Relaxed structures from a DFT study of F at the coincidence interface of Ru(0001) with O-terminated α-quartz SiO2(0001)

They can include metastable forms and reference structures, such as a clean host or a free molecule. Learned potentials proposed many of the starting structures, and made any amorphous part.

A periodic cell (FO48Ru91Si20), relaxed in r2SCAN with the first 25 atoms held:
160
Lattice="9.4652 2.342 0 -6.7608 7.0261 0 0.3336 -0.0335 25.4261" pbc="T T T"
Si 2.09 1.326 21.896
Si 6.592 3.058 21.914
Si 3.557 6.033 21.892
Si -1.089 5.077 21.99
O 6.552 4.449 22.728
O 3.452 4.636 22.679
O 1.813 2.608 22.83
O -4.709 7.048 22.891
O 6.249 1.89 23.028
O -1.665 6.231 23.013
O 3.222 7.204 22.991
O -0.812 3.856 23.058
Ru -3.401 7.061 24.588
Ru -0.599 7.055 24.646
Ru 7.449 2.318 24.739
Ru -0.624 2.4 24.715
Ru 2.076 2.408 24.726
Ru 4.856 2.367 24.683
Ru -1.95 4.682 24.677
Ru 0.694 4.678 24.705
Ru 3.458 4.68 24.659
Ru 6.185 4.686 24.655
Ru 2.101 7.044 24.679
Ru -5.979 7.071 24.673
Ru 4.692 7.06 24.674
Ru 1.767 0.833 1.284
Ru -2.314 3.179 1.298
Ru 0.405 3.176 1.32
Ru 3.12 3.181 1.299
Ru 5.809 3.203 1.311
Ru 8.526 3.176 1.293
Ru -3.658 5.539 1.258
Ru -0.957 5.541 1.283
Ru 1.756 5.52 1.275
Ru 4.466 5.525 1.275
Ru -2.298 7.859 1.272
Ru 0.405 7.864 1.324
Ru 3.092 7.872 1.306
Ru -0.944 2.404 3.437
Ru 1.773 2.404 3.422
Ru 4.462 2.403 3.422
Ru 7.176 2.416 3.435
Ru 3.117 4.748 3.432
Ru -2.308 4.751 3.406
Ru 0.417 4.753 3.417
Ru 5.807 4.756 3.428
Ru -6.349 7.096 3.428
Ru -3.642 7.09 3.423
Ru -0.946 7.092 3.417
Ru 1.763 7.083 3.426
Ru 4.47 7.087 3.416
Ru 1.776 0.844 5.568
Ru -2.289 3.188 5.551
Ru 0.424 3.186 5.561
Ru 3.128 3.191 5.566
Ru 5.821 3.188 5.568
Ru 8.534 3.183 5.559
Ru -3.643 5.531 5.555
Ru -0.936 5.53 5.554
Ru 1.774 5.527 5.559
Ru 4.475 5.529 5.562
Ru -2.29 7.872 5.554
Ru 0.418 7.872 5.555
Ru 3.127 7.87 5.577
Ru 0.438 0.073 7.696
Ru -0.929 2.403 7.679
Ru 1.786 2.401 7.691
Ru 4.487 2.406 7.71
Ru 7.181 2.414 7.694
Ru 0.415 4.744 7.674
Ru 5.829 4.739 7.704
Ru -2.276 4.755 7.672
Ru 3.144 4.75 7.713
Ru -3.632 7.086 7.701
Ru -0.926 7.091 7.667
Ru 1.778 7.1 7.679
Ru 4.488 7.086 7.7
Ru -2.274 3.187 9.788
Ru 0.421 3.163 9.785
Ru 8.535 3.201 9.805
Ru -3.624 5.542 9.823
Ru -0.948 5.546 9.818
Ru 1.785 5.534 9.777
Ru -2.286 7.854 9.806
Ru 0.408 7.878 9.805
Ru 3.13 7.854 9.797
Ru 1.83 0.829 9.858
Ru 3.151 3.202 9.85
Ru 5.829 3.181 9.868
Ru 4.488 5.52 9.861
Ru 0.379 0.039 11.797
Ru -0.911 2.426 11.848
Ru 1.752 2.407 11.837
Ru -2.294 4.672 11.849
Ru 0.478 4.705 11.758
Ru 1.71 7.075 11.82
Ru 4.473 7.184 11.837
Ru 4.472 2.246 11.915
Ru 7.298 2.414 11.869
Ru -0.863 7.089 11.883
Ru 2.989 4.826 11.96
Ru 5.948 4.836 11.959
Ru -3.603 7.042 12.171
O 4.5 3.966 12.925
O 1.503 4.592 13.543
O 8.867 2.165 13.566
O -2.982 3.709 13.61
O 0.379 6.942 13.616
O 4.151 1.196 13.656
O -4.557 5.765 13.682
O -0.693 2.408 13.8
Si -0.355 1.058 14.614
Si -3.8 4.667 14.646
Si 0.939 5.745 14.576
F 3.119 3.266 14.839
Si 4.168 2.102 15.001
O 1.158 1.203 15.183
O 5.633 2.691 15.279
O -0.158 5.062 15.528
O 2.107 6.335 15.513
O -2.74 5.393 15.616
O 4.675 6.131 15.572
O 8.185 3.042 15.888
O 3.589 1.264 16.242
Si 6.746 2.628 16.456
Si -1.443 4.969 16.484
Si 3.347 5.985 16.481
Si 1.995 1.218 16.565
O -1.579 3.467 17.061
O 3.208 4.508 17.112
O -0.03 8.16 17.057
O -5.005 6.866 17.311
O 1.596 2.473 17.506
O 6.414 3.68 17.634
O -1.326 5.974 17.735
O 3.352 6.953 17.768
Si 2.337 3.721 18.222
Si -2.244 2.596 18.251
Si -0.724 7.361 18.279
Si 3.848 8.305 18.475
O 4.842 1.174 18.941
O 1.221 4.672 18.904
O 6.11 5.814 19.012
O 2.562 9.019 19.127
O -1.106 2.104 19.289
O 3.315 3.244 19.398
O 0.397 7.088 19.407
O -4.437 5.758 19.566
Si 1.159 5.824 20.04
Si -0.428 0.891 20.116
Si 4.32 2.193 20.067
Si -3.576 4.542 20.19
O 2.633 6.199 20.57
O 0.987 1.35 20.721
O 5.552 3.017 20.692
O -2.123 4.944 20.769
O 3.557 1.361 21.217
O 8.068 2.767 21.317
O 0.353 5.371 21.361
O 5.069 6.277 21.415

A periodic cell (FO48Ru91Si20), relaxed in r2SCAN with the first 25 atoms held:
160
Lattice="9.4652 2.342 0 -6.7608 7.0261 0 0.3336 -0.0335 25.4261" pbc="T T T"
Si 2.09 1.326 21.896
Si 6.592 3.058 21.914
Si 3.557 6.033 21.892
Si -1.089 5.077 21.99
O 6.552 4.449 22.728
O 3.452 4.636 22.679
O 1.813 2.608 22.83
O -4.709 7.048 22.891
O 6.249 1.89 23.028
O -1.665 6.231 23.013
O 3.222 7.204 22.991
O -0.812 3.856 23.058
Ru -3.401 7.061 24.588
Ru -0.599 7.055 24.646
Ru 7.449 2.318 24.739
Ru -0.624 2.4 24.715
Ru 2.076 2.408 24.726
Ru 4.856 2.367 24.683
Ru -1.95 4.682 24.677
Ru 0.694 4.678 24.705
Ru 3.458 4.68 24.659
Ru 6.185 4.686 24.655
Ru 2.101 7.044 24.679
Ru -5.979 7.071 24.673
Ru 4.692 7.06 24.674
Ru 1.767 0.841 1.29
Ru -2.315 3.187 1.3
Ru 0.406 3.185 1.324
Ru 3.119 3.189 1.304
Ru 5.811 3.211 1.315
Ru 8.527 3.185 1.297
Ru -3.657 5.546 1.266
Ru 1.755 5.528 1.278
Ru 4.466 5.534 1.279
Ru -0.956 5.55 1.285
Ru -2.295 7.868 1.277
Ru 0.404 7.872 1.328
Ru 3.092 7.88 1.309
Ru 0.412 0.09 3.44
Ru -0.945 2.423 3.445
Ru 1.773 2.425 3.432
Ru 4.464 2.424 3.428
Ru 7.177 2.434 3.443
Ru -2.306 4.771 3.416
Ru 0.418 4.772 3.423
Ru 3.117 4.769 3.439
Ru 5.809 4.776 3.437
Ru -3.638 7.108 3.423
Ru -0.945 7.111 3.438
Ru 1.762 7.1 3.432
Ru 4.471 7.109 3.428
Ru 1.778 0.876 5.571
Ru -2.29 3.222 5.565
Ru 0.421 3.221 5.572
Ru 3.125 3.224 5.569
Ru 5.824 3.224 5.59
Ru 8.536 3.218 5.57
Ru -3.639 5.563 5.576
Ru -0.937 5.561 5.565
Ru 1.771 5.56 5.577
Ru 4.475 5.564 5.569
Ru -2.286 7.902 5.569
Ru 0.416 7.903 5.563
Ru 3.127 7.901 5.577
Ru 0.439 0.11 7.712
Ru 1.777 2.447 7.702
Ru -0.93 2.452 7.699
Ru 4.489 2.458 7.712
Ru 7.18 2.454 7.694
Ru -2.274 4.795 7.706
Ru 0.416 4.791 7.701
Ru 3.14 4.807 7.726
Ru 5.829 4.792 7.721
Ru -3.624 7.132 7.71
Ru -0.929 7.133 7.716
Ru 1.773 7.143 7.695
Ru 4.484 7.126 7.716
Ru 1.815 0.884 9.842
Ru -2.285 3.228 9.843
Ru 0.422 3.205 9.822
Ru 8.534 3.244 9.813
Ru 3.12 3.261 9.832
Ru -3.625 5.58 9.848
Ru 1.778 5.582 9.822
Ru -2.254 7.913 9.841
Ru 0.41 7.917 9.825
Ru 3.132 7.9 9.818
Ru 5.853 3.238 9.863
Ru -0.931 5.601 9.868
Ru 4.491 5.561 9.897
Ru 0.384 0.088 11.807
Ru 4.437 2.476 11.825
Ru 0.481 4.741 11.809
Ru 1.709 7.156 11.845
Ru -0.91 2.439 11.868
Ru 1.838 2.423 11.884
Ru 7.282 2.467 11.89
Ru -2.312 4.751 11.882
Ru -3.527 7.127 11.883
Ru 4.467 7.233 11.894
Ru 3.013 4.797 11.978
Ru 5.906 4.86 12.031
Ru -0.904 7.088 12.149
O 8.79 2.179 13.514
F 4.416 4.621 13.505
O 3.291 2.331 13.571
O -2.925 3.722 13.61
O 1.546 4.569 13.592
O 0.527 6.956 13.648
O -2.202 7.172 13.736
O -0.785 2.41 13.809
O -4.933 5.339 13.851
Si -0.481 1.045 14.605
Si 4.222 1.504 14.619
Si 0.99 5.718 14.627
Si -3.89 4.468 14.725
O 5.521 2.382 15.077
O 1.001 1.196 15.2
O -0.189 5.086 15.518
O 2.174 6.294 15.551
O -2.829 5.267 15.652
O 8.008 2.971 15.805
O 4.788 5.856 15.777
O 3.453 1.164 15.995
Si 6.56 2.516 16.324
Si 1.924 1.08 16.507
Si -1.488 4.89 16.463
Si 3.367 5.81 16.53
O -1.58 3.371 17.02
O 3.039 4.303 16.997
O -0.128 8.086 17.014
O -5.1 6.683 17.181
O 6.241 3.634 17.46
O 1.611 2.239 17.597
O -1.376 5.88 17.732
O 3.385 6.737 17.854
Si 7.174 4.783 18.147
Si 2.297 3.561 18.224
Si -0.746 7.264 18.256
Si 3.89 8.152 18.439
O 1.21 4.517 18.953
O -1.907 8.106 18.975
O -1.13 1.839 19.102
O 6.161 5.645 19.052
O 2.664 8.845 19.214
O 0.437 6.981 19.312
O 3.369 3.199 19.356
O -4.304 5.669 19.433
Si 1.17 5.74 20.022
Si -0.407 0.781 20.085
Si 4.341 2.145 20.061
Si -3.529 4.45 20.153
O 2.632 6.137 20.567
O 0.971 1.34 20.721
O 5.56 2.984 20.688
O -2.096 4.878 20.762
O 3.556 1.351 21.223
O 8.067 2.755 21.31
O 0.351 5.387 21.368
O 5.06 6.295 21.393

A periodic cell (FO48Ru91Si20), relaxed in r2SCAN with the first 25 atoms held:
160
Lattice="9.4652 2.342 0 -6.7608 7.0261 0 0.3336 -0.0335 25.4261" pbc="T T T"
Si 2.09 1.326 21.896
Si 6.592 3.058 21.914
Si 3.557 6.033 21.892
Si -1.089 5.077 21.99
O 6.552 4.449 22.728
O 3.452 4.636 22.679
O 1.813 2.608 22.83
O -4.709 7.048 22.891
O 6.249 1.89 23.028
O -1.665 6.231 23.013
O 3.222 7.204 22.991
O -0.812 3.856 23.058
Ru -3.401 7.061 24.588
Ru -0.599 7.055 24.646
Ru 7.449 2.318 24.739
Ru -0.624 2.4 24.715
Ru 2.076 2.408 24.726
Ru 4.856 2.367 24.683
Ru -1.95 4.682 24.677
Ru 0.694 4.678 24.705
Ru 3.458 4.68 24.659
Ru 6.185 4.686 24.655
Ru 2.101 7.044 24.679
Ru -5.979 7.071 24.673
Ru 4.692 7.06 24.674
Ru 1.766 0.843 1.288
Ru -2.316 3.188 1.3
Ru 0.404 3.187 1.323
Ru 3.119 3.191 1.304
Ru 5.811 3.214 1.315
Ru 8.526 3.186 1.296
Ru -3.658 5.548 1.264
Ru 1.754 5.529 1.278
Ru 4.465 5.535 1.279
Ru -0.958 5.552 1.284
Ru -2.296 7.87 1.276
Ru 0.403 7.874 1.326
Ru 3.09 7.882 1.307
Ru 0.409 0.095 3.437
Ru -0.949 2.428 3.443
Ru 1.77 2.429 3.427
Ru 4.461 2.427 3.428
Ru 7.175 2.438 3.442
Ru -2.309 4.775 3.414
Ru 0.414 4.777 3.421
Ru 3.113 4.774 3.432
Ru 5.806 4.781 3.436
Ru -3.642 7.113 3.419
Ru -0.948 7.115 3.433
Ru 1.758 7.106 3.43
Ru 4.469 7.113 3.423
Ru 1.773 0.884 5.568
Ru -2.295 3.23 5.563
Ru 0.416 3.228 5.566
Ru 3.121 3.229 5.562
Ru 5.823 3.229 5.581
Ru 8.531 3.225 5.565
Ru -3.642 5.572 5.57
Ru -0.941 5.57 5.562
Ru 1.766 5.568 5.57
Ru 4.472 5.574 5.564
Ru -2.29 7.909 5.562
Ru 0.411 7.91 5.563
Ru 3.12 7.909 5.572
Ru 0.433 0.124 7.706
Ru -0.932 2.468 7.692
Ru 1.775 2.46 7.692
Ru 4.488 2.468 7.705
Ru 7.175 2.465 7.696
Ru -2.277 4.806 7.712
Ru 0.407 4.806 7.695
Ru 3.132 4.811 7.701
Ru 5.823 4.799 7.715
Ru -3.625 7.145 7.706
Ru -0.938 7.146 7.714
Ru 4.479 7.138 7.705
Ru 1.762 7.152 7.699
Ru 1.811 0.903 9.83
Ru -2.291 3.248 9.836
Ru 0.43 3.234 9.812
Ru 3.135 3.261 9.823
Ru 8.54 3.257 9.811
Ru -3.636 5.597 9.838
Ru 1.775 5.597 9.811
Ru 0.408 7.933 9.836
Ru 3.132 7.921 9.808
Ru 5.842 3.239 9.866
Ru -0.94 5.617 9.872
Ru 4.479 5.592 9.865
Ru -2.262 7.941 9.855
Ru 0.407 0.111 11.798
Ru -0.889 2.483 11.849
Ru 0.476 4.768 11.814
Ru 1.716 7.163 11.837
Ru 1.838 2.466 11.858
Ru 4.388 2.501 11.877
Ru 7.339 2.459 11.902
Ru -2.327 4.758 11.876
Ru 3.027 4.835 11.892
Ru 5.834 4.958 11.941
Ru -3.546 7.142 11.886
Ru 4.452 7.223 11.885
Ru -0.916 7.09 12.126
F 6.009 3.357 13.265
O 8.822 2.216 13.506
O 3.329 2.475 13.649
O -3.057 3.713 13.592
O 1.588 4.635 13.595
O 0.5 6.994 13.642
O -2.28 7.21 13.707
O -0.878 2.451 13.783
O -4.98 5.41 13.846
Si -0.558 1.1 14.594
Si 0.926 5.736 14.615
Si 4.134 1.485 14.673
Si -3.995 4.467 14.708
O 0.889 1.315 15.241
O 5.396 2.255 15.314
O -0.315 5.078 15.409
O 4.612 5.756 15.604
O 2.025 6.3 15.645
O -2.95 5.18 15.716
O 7.908 2.993 15.754
O 3.311 1.036 15.975
Si 6.541 2.488 16.41
Si -1.541 4.87 16.444
Si 1.805 1.048 16.526
Si 3.276 5.755 16.51
O -1.566 3.362 17.042
O 2.952 4.243 16.967
O -5.293 6.637 17.134
O 0.005 8.094 17.134
O 6.234 3.636 17.515
O 1.591 2.166 17.677
O -1.374 5.897 17.676
O 3.418 6.645 17.853
Si 2.273 3.516 18.24
Si 7.199 4.768 18.175
Si -0.733 7.241 18.282
Si 3.851 8.09 18.43
O 1.194 4.474 18.98
O -1.912 8.093 18.966
O -1.096 1.786 19.089
O 6.207 5.63 19.097
O 3.39 3.203 19.343
O 2.654 8.759 19.274
O -4.289 5.653 19.361
O 0.392 6.919 19.382
Si -0.397 0.734 20.096
Si 4.347 2.137 20.054
Si -3.521 4.467 20.147
Si 1.17 5.69 20.052
O 2.636 6.107 20.563
O 0.978 1.312 20.716
O 5.57 2.972 20.681
O -2.093 4.922 20.753
O 3.555 1.355 21.219
O 8.071 2.751 21.325
O 0.377 5.338 21.41
O 5.055 6.335 21.387

A periodic cell (FO48Ru91Si20), relaxed in r2SCAN with the first 25 atoms held:
160
Lattice="9.4652 2.342 0 -6.7608 7.0261 0 0.3336 -0.0335 25.4261" pbc="T T T"
Si 2.09 1.326 21.896
Si 6.592 3.058 21.914
Si 3.557 6.033 21.892
Si -1.089 5.077 21.99
O 6.552 4.449 22.728
O 3.452 4.636 22.679
O 1.813 2.608 22.83
O -4.709 7.048 22.891
O 6.249 1.89 23.028
O -1.665 6.231 23.013
O 3.222 7.204 22.991
O -0.812 3.856 23.058
Ru -3.401 7.061 24.588
Ru -0.599 7.055 24.646
Ru 7.449 2.318 24.739
Ru -0.624 2.4 24.715
Ru 2.076 2.408 24.726
Ru 4.856 2.367 24.683
Ru -1.95 4.682 24.677
Ru 0.694 4.678 24.705
Ru 3.458 4.68 24.659
Ru 6.185 4.686 24.655
Ru 2.101 7.044 24.679
Ru -5.979 7.071 24.673
Ru 4.692 7.06 24.674
Ru 1.769 0.83 1.288
Ru -2.313 3.176 1.301
Ru 0.407 3.174 1.324
Ru 3.121 3.177 1.304
Ru 5.812 3.2 1.317
Ru 8.528 3.174 1.295
Ru -3.656 5.536 1.263
Ru -0.955 5.539 1.286
Ru 1.757 5.517 1.278
Ru 4.466 5.523 1.279
Ru -2.295 7.856 1.276
Ru 0.405 7.861 1.328
Ru 3.093 7.869 1.308
Ru -0.941 2.397 3.444
Ru 1.775 2.398 3.43
Ru 4.466 2.397 3.429
Ru 7.182 2.407 3.443
Ru -2.303 4.745 3.416
Ru 0.42 4.748 3.427
Ru 3.12 4.742 3.437
Ru 5.812 4.752 3.434
Ru -6.346 7.091 3.438
Ru -3.637 7.083 3.427
Ru -0.941 7.085 3.433
Ru 1.765 7.076 3.434
Ru 4.474 7.083 3.427
Ru 1.78 0.832 5.572
Ru -2.284 3.18 5.564
Ru 0.425 3.182 5.568
Ru 3.132 3.179 5.567
Ru 5.831 3.179 5.579
Ru 8.54 3.174 5.565
Ru -3.636 5.522 5.568
Ru -0.928 5.52 5.567
Ru 1.778 5.52 5.572
Ru 4.477 5.525 5.573
Ru -2.28 7.86 5.563
Ru 0.423 7.859 5.568
Ru 3.127 7.859 5.581
Ru -0.918 2.396 7.701
Ru 1.778 2.388 7.691
Ru 4.503 2.386 7.702
Ru 7.194 2.397 7.703
Ru -2.261 4.735 7.696
Ru 0.424 4.739 7.708
Ru 3.14 4.737 7.715
Ru 5.841 4.731 7.705
Ru -6.316 7.085 7.711
Ru -3.617 7.084 7.704
Ru -0.926 7.08 7.71
Ru 1.777 7.082 7.715
Ru 4.496 7.076 7.716
Ru -2.26 3.161 9.818
Ru 0.431 3.162 9.822
Ru 3.159 3.166 9.815
Ru 8.556 3.181 9.822
Ru -3.602 5.539 9.842
Ru 1.804 5.51 9.84
Ru 3.142 7.845 9.823
Ru 1.832 0.821 9.863
Ru 5.848 3.157 9.873
Ru -0.915 5.54 9.865
Ru 4.491 5.505 9.851
Ru -2.261 7.845 9.865
Ru 0.412 7.846 9.862
Ru 1.791 2.416 11.847
Ru 0.483 4.682 11.841
Ru -6.363 7.062 11.824
Ru -0.899 2.393 11.874
Ru 7.298 2.411 11.886
Ru 4.483 2.452 11.898
Ru -2.279 4.639 11.863
Ru 3.162 4.633 11.889
Ru 5.889 4.784 11.885
Ru 1.708 7.083 11.885
Ru 4.543 7.163 11.853
Ru -3.655 6.992 12.03
Ru -0.827 7.033 12.023
F 3.182 6.247 13.316
O -2.231 7.93 13.389
O -3.089 3.714 13.575
O 2.104 9.155 13.575
O 3.629 3.197 13.674
O 1.159 4.461 13.697
O -4.496 5.881 13.683
O 0.394 6.958 13.692
O -0.924 2.339 13.829
Si -0.433 1.029 14.624
Si 4.342 2.077 14.607
Si -3.82 4.722 14.631
Si 0.859 5.721 14.674
O 1.085 1.291 15.117
O 5.762 2.617 15.135
O 4.66 6.182 15.549
O -2.772 5.428 15.627
O 2.038 6.309 15.602
O -0.219 5.174 15.719
O 3.526 1.507 15.859
O 8.222 2.936 15.953
Si 2.014 1.322 16.427
Si 6.737 2.556 16.432
Si 3.353 6.023 16.47
Si -1.54 4.992 16.576
O -0.123 8.093 17.038
O -1.674 3.463 17.068
O 3.273 4.527 17.077
O -4.864 6.975 17.242
O 1.648 2.534 17.433
O 6.368 3.634 17.581
O 3.427 7.033 17.719
O -1.485 5.965 17.861
Si 2.366 3.773 18.186
Si 7.158 4.889 18.24
Si -0.796 7.352 18.309
Si -5.513 6.05 18.392
O 1.242 4.738 18.842
O 4.799 1.242 18.915
O 6.062 5.748 19.04
O 2.651 9.068 19.065
O -1.138 2.072 19.252
O 3.287 3.295 19.41
O 0.351 7.107 19.42
O -4.355 5.785 19.497
Si 1.15 5.844 20.027
Si -0.424 0.887 20.09
Si 4.295 2.237 20.067
Si -3.572 4.54 20.17
O 2.62 6.212 20.575
O 0.966 1.367 20.738
O 5.532 3.038 20.705
O -2.119 4.918 20.768
O 3.548 1.375 21.205
O 8.051 2.743 21.273
O 0.349 5.354 21.339
O 5.055 6.323 21.406

A periodic cell (FO48Ru91Si20), relaxed in r2SCAN with the first 25 atoms held:
160
Lattice="9.4652 2.342 0 -6.7608 7.0261 0 0.3336 -0.0335 25.4261" pbc="T T T"
Si 2.09 1.326 21.896
Si 6.592 3.058 21.914
Si 3.557 6.033 21.892
Si -1.089 5.077 21.99
O 6.552 4.449 22.728
O 3.452 4.636 22.679
O 1.813 2.608 22.83
O -4.709 7.048 22.891
O 6.249 1.89 23.028
O -1.665 6.231 23.013
O 3.222 7.204 22.991
O -0.812 3.856 23.058
Ru -3.401 7.061 24.588
Ru -0.599 7.055 24.646
Ru 7.449 2.318 24.739
Ru -0.624 2.4 24.715
Ru 2.076 2.408 24.726
Ru 4.856 2.367 24.683
Ru -1.95 4.682 24.677
Ru 0.694 4.678 24.705
Ru 3.458 4.68 24.659
Ru 6.185 4.686 24.655
Ru 2.101 7.044 24.679
Ru -5.979 7.071 24.673
Ru 4.692 7.06 24.674
Ru 1.764 0.842 1.288
Ru -2.317 3.188 1.3
Ru 0.403 3.186 1.322
Ru 3.118 3.189 1.304
Ru 5.809 3.212 1.315
Ru 8.525 3.185 1.295
Ru -3.659 5.549 1.263
Ru 1.753 5.529 1.277
Ru 4.463 5.535 1.278
Ru -0.959 5.551 1.284
Ru -2.299 7.869 1.274
Ru 0.401 7.873 1.325
Ru 3.089 7.881 1.308
Ru 0.407 0.093 3.438
Ru -0.951 2.426 3.441
Ru 1.767 2.427 3.43
Ru 4.458 2.425 3.424
Ru 7.173 2.435 3.438
Ru -2.312 4.774 3.412
Ru 0.411 4.776 3.42
Ru 3.11 4.771 3.432
Ru 5.803 4.78 3.43
Ru -3.644 7.111 3.423
Ru -0.951 7.113 3.433
Ru 1.755 7.104 3.429
Ru 4.465 7.111 3.422
Ru 1.768 0.88 5.566
Ru -2.297 3.228 5.559
Ru 0.411 3.226 5.567
Ru 3.114 3.224 5.561
Ru 5.817 3.224 5.577
Ru 8.527 3.223 5.561
Ru -3.648 5.572 5.57
Ru -0.947 5.566 5.565
Ru 1.76 5.565 5.57
Ru 4.465 5.573 5.561
Ru -2.297 7.904 5.564
Ru 0.405 7.907 5.562
Ru 3.116 7.908 5.574
Ru 0.427 0.122 7.711
Ru 1.764 2.45 7.703
Ru -0.941 2.459 7.694
Ru 4.476 2.462 7.691
Ru 7.171 2.461 7.69
Ru -2.29 4.804 7.703
Ru 0.396 4.801 7.699
Ru 3.123 4.807 7.698
Ru 5.816 4.797 7.695
Ru -3.64 7.143 7.721
Ru -0.948 7.143 7.719
Ru 4.47 7.14 7.701
Ru 1.758 7.153 7.696
Ru -2.302 3.239 9.816
Ru 0.403 3.229 9.813
Ru 5.837 3.235 9.829
Ru 8.523 3.243 9.819
Ru 3.121 3.263 9.808
Ru 1.772 5.596 9.793
Ru 4.471 5.579 9.84
Ru 0.392 7.93 9.82
Ru 3.12 7.924 9.819
Ru 1.796 0.894 9.88
Ru -3.636 5.595 9.854
Ru -0.96 5.613 9.87
Ru -2.275 7.923 9.851
Ru 4.432 2.548 11.834
Ru 0.467 4.778 11.791
Ru 1.697 7.147 11.82
Ru 0.291 0.049 11.864
Ru -0.927 2.467 11.853
Ru 7.237 2.489 11.883
Ru 1.782 2.592 11.872
Ru -2.344 4.714 11.9
Ru 3.045 4.829 11.862
Ru 5.843 4.852 11.884
Ru 4.447 7.19 11.879
Ru -3.431 7.085 11.958
Ru -0.896 7.125 12.139
F 1.812 0.804 13.154
O 8.705 2.258 13.581
O -3.084 3.528 13.592
O 1.571 4.557 13.567
O 0.557 6.949 13.622
O 3.618 2.719 13.659
O -2.206 7.305 13.728
O -0.777 2.477 13.794
O 4.464 7.593 13.841
Si 0.978 5.691 14.599
Si -0.503 1.143 14.657
Si 4.302 1.647 14.654
Si -3.959 4.365 14.695
O 5.65 2.363 15.178
O 0.927 1.389 15.341
O -0.25 5.087 15.447
O -2.885 5.182 15.593
O 2.114 6.258 15.582
O 4.704 5.722 15.703
O 8.052 3.054 15.901
O 3.437 1.26 15.956
Si 6.641 2.533 16.434
Si -1.527 4.9 16.421
Si 1.936 1.132 16.546
Si 3.326 5.779 16.536
O -1.577 3.405 17.044
O 3 4.29 17.048
O -5.049 6.689 17.144
O -0.011 8.111 17.124
O 6.258 3.652 17.544
O -1.422 5.947 17.647
O 1.664 2.196 17.737
O 3.416 6.756 17.819
Si 7.187 4.826 18.186
Si 2.291 3.567 18.301
Si -0.769 7.277 18.274
Si 3.898 8.181 18.406
O 4.812 1.121 18.937
O 1.18 4.526 18.986
O 6.155 5.698 19.054
O -1.118 1.904 19.151
O 2.652 8.887 19.151
O 3.372 3.27 19.442
O -4.329 5.705 19.445
O 0.344 6.953 19.391
Si -0.407 0.791 20.081
Si 4.335 2.159 20.07
Si 1.154 5.741 20.061
Si -3.539 4.492 20.16
O 2.624 6.158 20.568
O 0.975 1.327 20.723
O 5.574 2.974 20.683
O -2.095 4.916 20.754
O 3.559 1.345 21.224
O 8.068 2.746 21.302
O 0.374 5.363 21.418
O 5.06 6.312 21.397
